- intermetallic TiNbOs (001) (Cmcm): r2SCAN work function 4.54 eV
- Na4TeO5 (P-1): HSE06 calculated least direct gap 4.16 eV, calculated band gap with spin-orbit coupling 4.03 eV
- ZnGaAlO4 (zinc gallium aluminum oxide) (Imma), vanadium dopant on a Ga site: r2SCAN, against HSE06's band edges defect's donor level, below the conduction-band bottom 2.27 eV, defect's acceptor level, above the valence-band top 4.64 eV, defect's deepest level, from the nearer band edge 2.27 eV
- intermetallic Sc11Pt4Al9 (Cmmm): r2SCAN elongation of the equilibrium shape 1.01, flatness of the equilibrium shape 1.085, share of the equilibrium shape on its main form of face 19 %, mean surface energy of the equilibrium shape 1.50 J/m², formation energy of a 5 nm particle -0.604 eV per atom, sphericity of the equilibrium shape 0.96
- Sc2GeO5 (C2/c), (110) surface: r2SCAN surface energy 1.06 J/m2
- Mg7Hg8NiO16 (C2/m): r2SCANh (remark: the magnetic order is undecided) largest atomic moment 1.70 μB, magnetisation 0.06 T, lead of parallel spins over the best other order 0.0 meV per magnetic atom
- Hf7SiO16 (P1), interstitial B: SCAN (remark: may include the filling of a band) binding energy of one added B atom -1.96 eV
- Ba2SnS4 (barium tin sulfide) (P21/c): DD-r2SCANH with spin-orbit coupling calculated band gap 3.67 eV
- Ti3Nb2C4 (titanium niobium carbide) (C2/m): r2SCAN formation energy -0.86 eV/atom
- michenerite (PdBiTe): r2SCAN formation energy -0.35 eV/atom
- W2B (tungsten boride) (I4/mcm), (112) facet: r2SCAN work function 4.21 eV
- Hf5NiSb3 (hafnium nickel antimonide) (P63/mcm): PBEsol bulk modulus 135 GPa